Computed values

crystal & symmetry & theory & remark & result \\
\hline
La₂YScO & P4/mmm, #123 & r²SCAN+rVV10 & - & formation energy -1.27 eV atom⁻¹ \\
Ca2Ir2Ga3Sn & Cm & DFT-r2SCAN & - & formation energy -0.65 eV atom⁻¹ \\
LiFe₃Cl₈ & C2/m, #12 & r²SCAN+U+rVV10 & - & formation energy -1.31 eV atom⁻¹ \\
Zr₂NiSiP & P6₃/mmc, #194 & DFT-r2SCAN & - & Zr 4d PDOS per atom integrated over occupied states 3.1; centroid of the occupied Zr 4d PDOS (EF = 0) -2.56 eV; Ni 3d PDOS per atom integrated over occupied states 8.9; centroid of the occupied Ni 3d PDOS (EF = 0) -1.97 eV; Si 3p PDOS per atom integrated over occupied states 3.2; centroid of the occupied Si 3p PDOS (EF = 0) -3.04 eV \\
Ni5GeSb & P4/mmm & DFT-r2SCAN & - & Ni 3d PDOS per atom integrated over occupied states 8.9; centroid of the occupied Ni 3d PDOS (EF = 0) -2.08 eV; Ge 4s PDOS per atom integrated over occupied states 1.4; centroid of the occupied Ge 4s PDOS (EF = 0) -10.09 eV; Ge 4p PDOS per atom integrated over occupied states 3.3; centroid of the occupied Ge 4p PDOS (EF = 0) -4.33 eV \\
RbAg₂BiBr₆ & R3, #146 & r²SCAN+rVV10 & - & magnitude of the Bi quadrupole coupling constant 24.7 MHz; highest nuclear quadrupole resonance frequency of bismuth 4.12 MHz \\
KZrPS₅ & C2/m, #12 & r²SCAN+rVV10 & - & electron effective mass me* along the b direction 0.62 m0; me* (5° from [100]) 4.5 m0; electron effective mass in a direction tilted 5 degrees from the perpendicular to the ab plane 14 m0 \\
NiPS & Pmn2₁, #31 & DFT-r2SCAN & - & site-resolved magnetic moment (Ni) 0.46 μ_B; site-resolved magnetic moment (S) 0.06 μ_B \\
LaGaSi & P3m1, #156 & DFT-r2SCAN & metallic, and in good metals electrons carry most of the heat & Pugh's ratio B/G 1.31; longitudinal sound velocity 5.08 km/s; transverse sound velocity 3.13 km/s; Debye-averaged speed of sound 3.45 km/s; T_Debye 363 K; κ_min 0.79 W/mK \\
Y₂ScMg₈ & C2/m, #12 & DFT-r2SCAN & - & formation energy -0.03 eV atom⁻¹ \\
C₆H₆AgNO₃S & P2₁/c, #14 & r²SCAN+rVV10 & - & pressure coefficient of the band gap dE_g/dP -77.4 meV/GPa; theoretical change in band gap per unit volumetric strain 1.98 eV; theoretical direct band gap deformation potential ∂Eg,dir/∂ln V 1.95 eV; bulk modulus B 25.6 GPa \\
RbEuI₃ & Cmcm, #63 & r²SCAN+rVV10 & - & magnetic moment per atom 1.40 μB/atom \\